Task: estimate the r²SCAN result for an In atom (bonded to 5 O; 3.79 Å from the defect) at interstitial H (charge -1; as H on metal; nearest metals In at 1.7 Å, In at 3.0 Å, Ga at 3.2 Å, In at 3.3 Å and Zn at 3.6 Å) in reduced-density amorphous InGaZnO4 (ρ = 4.75 g cm⁻³) (remark: not checked against measurements; a learned potential made the glass; usually not the lowest form at this charge; without the cell's charged background, about 0.2 eV higher per unit of positive charge; with the core hole its sign may differ).
Answer: initial-state In 1s binding-energy shift (relative to its element's mean in the defect-free film) -0.47 eV and initial-state In 1s binding-energy shift (relative to the same atom without the defect) -0.20 eV